DFT results

SiGe(110)/Pd interface by r2SCAN → interfacial energy -3.29 J/m^2
Ti3SiC2 on Si(001) by r2SCAN → interfacial energy 1.28 J/m^2
ZnTe(110)/Pd2Si interface by r2SCAN → interfacial energy 0.825 J/m^2
SrSi on Ge(111) by r2SCAN → interfacial energy -0.0639 J/m^2
VSi2 on AlGaSb2(001) by r2SCAN → interfacial energy 1.72 J/m^2
Ag on InAs(110) by r2SCAN → interfacial energy 0.700 J/m^2
CdTe(110)/Au interface by r2SCAN → interfacial energy 0.651 J/m^2
Si(100)/Ti5Ge3 interface by r2SCAN → interfacial energy 0.594 J/m^2
ZnTe(110)/Hf3Si2 interface by r2SCAN → interfacial energy 1.05 J/m^2
Ag on Ga2AsSb(110) by r2SCAN → interfacial energy 0.717 J/m^2
AlSb(001)/Sn interface by r2SCAN → interfacial energy 0.226 J/m^2
CdS(0001)/ZrGe2 interface by r2SCAN → interfacial energy -1.03 J/m^2
InGaAs2(110)/Yb interface by r2SCAN → interfacial energy -2.96 J/m^2
GaP(110)/Ru2Si interface by r2SCAN → interfacial energy 0.780 J/m^2
AlGaSb2(110)/C49-TiSi2 interface by r2SCAN → interfacial energy 0.838 J/m^2
CdTe(001)/Er interface by r2SCAN → interfacial energy -1.45 J/m^2
GaSb(110)/Pt interface by r2SCAN → interfacial energy -1.54 J/m^2
CdS(10-10)/Ti interface by r2SCAN → interfacial energy -1.74 J/m^2
Si(110)/Ru2Si interface, with interfacial In by r2SCAN → interfacial energy -0.0811 J/m^2
InGaAs2(110)/Bi interface by r2SCAN → interfacial energy 0.512 J/m^2
InGaP2(110)/Ca interface by r2SCAN → interfacial energy -2.95 J/m^2
Ag on BeTe(001) by r2SCAN → interfacial energy 0.752 J/m^2
AlGaAs2(001)/TiGe2 interface by r2SCAN → interfacial energy 0.897 J/m^2
LaSi2 on InGaP2(110) by r2SCAN → interfacial energy 0.110 J/m^2
GaSb(100)/Gd interface by r2SCAN → interfacial energy -2.78 J/m^2
Pb/W by r2SCAN → interfacial energy 1.84 J/m^2, work of separation W_sep 2.01 J/m^2
BP(001)/In interface by r2SCAN → interfacial energy 0.933 J/m^2
HfN on GaAs(110) by r2SCAN → interfacial energy 1.24 J/m^2
SiGe(100)/Cu interface by r2SCAN → interfacial energy 1.00 J/m^2
Ge(100)/PtSi interface by r2SCAN → interfacial energy 0.552 J/m^2
Tl on Ge(001) by r2SCAN → interfacial energy 0.676 J/m^2
NiAs on Ga2AsSb(110) by r2SCAN → interfacial energy 0.415 J/m^2